Task: estimate the MVS result for As1 B1 In4 N4 (space group R3m, no. 160) (under an applied pressure of 1 GPa).
Answer: DOS within ~0.2 eV of E_F 0.145 states/eV per atom

Task: estimate the DFT-HSE06 result for Pd1 Pt6 Ti1 (space group C2/m, no. 12).
Answer: DOS within ~0.2 eV of E_F 0.669 states/eV per atom

Q: What does AM05 give for Co4 Ge3 Hf1 (space group I4/mmm, no. 139)?
A: The DOS within ~0.2 eV of E_F is 0.607 states/eV per atom, the spin polarisation near the Fermi level is -3.63 % and the largest local spin magnetic moment μ_spin is 0.424 μB.

Task: estimate the r²SCAN+D3(BJ) result for 2H-NbSe2 (ε_[1-100] = +1.5%, uniaxial).
Answer: DOS within ~0.2 eV of E_F 0.938 states/eV per atom, elastic strain energy 1.984 meV per atom and uniaxial stress (+ tensile, − compressive) 1.935 GPa

Q: What does DFT-r2SCAN give for Pt3 S2 Se3 Te1 (space group Cm, no. 8) (-4.5% biaxial (010) strain at constant perpendicular cell length)?
A: The DOS within ~0.2 eV of E_F is 0.193 states/eV per atom.

Task: estimate the DFT-HSE06 result for Cu1 Ge2 Mn5 (space group Amm2, no. 38).
Answer: DOS within ~0.2 eV of E_F 0.446 states/eV per atom, spin polarisation near the Fermi level -52.17 % and largest local spin magnetic moment μ_spin 4.120 μB

Q: What does DFT-PBEsol give for Al1 Ca5 Pb4 (space group P4/mmm, no. 123) (under an applied pressure of 0.5 GPa)?
A: The DOS within ~0.2 eV of E_F is 0.389 states/eV per atom.

Task: estimate the PBEsol+SOC result for Co2 Pd1 Pt1 (space group Pmmm, no. 47).
Answer: DOS within ~0.2 eV of E_F 1.169 states/eV per atom, largest local spin magnetic moment μ_spin 1.822 μB and highest atom-resolved orbital moment m_L in absolute value 0.099 μB